Simulation summary

formula & system & theory & result \\
\hline
reactant complex of the gas-phase protolysis MoCp2Cl2 + HCl → MoCpCl3 + CpH & singlet spin state & ωB97X-D3(BJ) & distance between the Mo and C atoms whose bond is broken in the reaction 2.25 Å; Mayer bond order (MBO) of the Mo–C bond cleaved during the reaction 2.57; distance between the H and Cl atoms whose bond is broken in the reaction 1.32 Å; Mayer bond order (MBO) of the H–Cl bond cleaved during the reaction 0.85; Mo–Cl distance (bond formed in the reaction) 4.19 Å; Mo–Cl Mayer BO (bond made in the reaction) 0.03 \\
ligand redistribution Mo(CH2CHCH2)4(g) + Zn(C2H5)2(g) → Mo(CH2CHCH2)3(C2H5)(g) + Zn(CH2CHCH2)(C2H5)(g) & - & ωB97X-D3(BJ) & length of the newly formed Mo–C bond in the first product 2.15 Å; Mayer bond order (MBO) of the newly formed Mo–C bond in the first product 0.99; Hirshfeld charge of Mo in the first product 0.48 e; Zn-C distance (new bond, second product) 1.96 Å; MBO(Zn–C) for the new bond in the second product 1.02; Hirshfeld charge on Zn in the second product 0.49 e \\